Within r2SCAN meta-GGA, tetragonal As2 Pt2 Sr1 [#139] is found to have a magnetic moment of 0.0 μB per atom.

Within r2SCAN meta-GGA, monoclinic ordered Cs0.5K0.5BaF3 [#11] is found to have an atomic volume of 21 Å³/atom.

triclinic In1 O9 Ta3 [#2] was studied in r2SCAN meta-GGA, where its atomic volume equals 12 Å³/atom.

Within r2SCAN+D4, trigonal Se1 Te1 Zr1 [#156] is found to have a magnetic moment of 0.0 μB per atom.

orthorhombic Hf1 N2 O1 Th1 [#62] was studied in r2SCAN meta-GGA, where its magnetic moment equals 0.0 μB per atom.

cubic Br6 Na1 Rb2 Sb1 [#225] was studied in HSEsol, where its theoretical E_gap equals 3.1 eV.

Within r2SCAN meta-GGA, rhombohedral Ni3 S6 V2 [#148] is found to have an atomic volume of 15 Å³/atom.

rhombohedral Ag1 Ba2 Cl1 O2 [#166] was studied in r2SCAN+rVV10, where its atomic volume equals 26 Å³/atom.

Within r2SCAN meta-GGA, hexagonal F1 Li7 N2 [#186] is found to have a magnetic moment of 0.0 μB per atom.

orthorhombic Mn3 Sb1 Te2 [#63] was studied in r2SCAN meta-GGA, where its largest atom-resolved magnetic moment equals 4.22 Bohr magnetons, its magnetisation μ0M equals 0.00 T, its modulus of the electron spin polarization P(EF) equals 0.0 % and its energy advantage of parallel spin alignment over the best alternative arrangement equals -56 meV per magnetic atom.

Within r2SCAN meta-GGA, cubic Ag1 Gd1 In6 [#225] is found to have a formation energy of -0.2 eV atom⁻¹.

GeTe [P63/mmc] was studied in r2SCAN+D4, where its ρ_calc equals 6.25 g/cc and its density of states at the Fermi energy equals 0.01 per eV per atom. As measured, GeTe (R3m) has a density of 6.17 g/cm³ (single crystal, 298 K).

Mn2CrF6 [P21/c] was studied in r2SCAN+rVV10, where its formation energy equals -2.8 eV atom⁻¹.

trigonal calcium arsenide [#164] was studied in DD-r2SCANH with spin-orbit coupling, where its difference between the lowest direct and fundamental band gaps (E_dir − Eg) in DD-r2SCANH equals 0.44 eV.

D022 VPt3 was studied in r2SCAN meta-GGA, where its ρ_calc equals 17.93 g/cc, its E_compound − E_competing phases equals -25 meV/atom, its cohesive energy per atom equals 5.95 eV atom⁻¹ and its density of states at the Fermi energy equals 0.72 per eV per atom.

rhombohedral Co4 In1 Ti2 Tl1 [#166] (double counting: fixed, kelvin: 600) was studied in PBEsol+DMFT at 600 K with a fixed double counting, paramagnetic, where its DMFT bandgap Eg in the PM phase equals 0.0 eV, its mass enhancement m*/m from DFT+DMFT equals 2.0, its Sommerfeld constant per formula unit calculated within DMFT equals 62.0 mJ/(mol K²), its largest persistent on-site moment along one axis in the paramagnetic DMFT solution equals 0.5 Bohr magnetons and its largest DMFT instantaneous local moment m_inst along the spin quantisation axis equals 1.60 Bohr magnetons.

Within GGA-PBEsol, ZrMnFe [Imma] is found to have a magnetic moment of 0.7 μB per atom.

Within r2SCAN+U, cubic F12 K4 Ni1 Pd3 [#229] is found to have a ρ_calc of 4.24 g/cc.

Within HSE06+D3, AlOCl [Pmmn] is found to have a high-frequency dielectric constant ε∞ of 2.93, a wavenumber of the lowest optical phonon at the Γ point of 127 cm^-1 and a maximum zone-center phonon frequency with LO-TO splitting of 832 cm^-1.

hexagonal Ge1 Mn1 Ti1 [#189] (double counting: fixed, kelvin: 600) was studied in PBEsol+DMFT at 600 K with a fixed double counting, where its relative DMFT spectral weight of the magnetic ions at the poorer gap edge (taken as 0 for no gap or a gap set by a wide band) equals 0.0 % and its DMFT lasting moment m averaged over the Mn sites equals 2.1 Bohr magnetons.

hexagonal Ga2 Ni2 Sc1 Ti1 [#194] was studied in r2SCAN meta-GGA, where its atomic volume equals 15 Å³/atom.

orthorhombic Fe2 Ni1 Pt2 [#44] was studied in r2SCAN meta-GGA, where its ρ_calc equals 14.00 g/cc, its cohesive energy per atom equals 5.34 eV atom⁻¹ and its density of states at the Fermi energy equals 0.642 per eV per atom.

Within HSE06 hybrid DFT, tetragonal copper magnesium tin sulfide [#111] is found to have a theoretical lowest direct bandgap of 1.37 eV and a ρ_calc of 3.96 g/cc. In experiments on Cu2MgSnS4 (I-42m), the band gap is 1.6 eV.

Within r2SCAN+U, orthorhombic cobalt metagermanate [#70] is found to have a ρ_calc of 5.72 g/cc and an E_compound − E_competing phases of 69 meV/atom.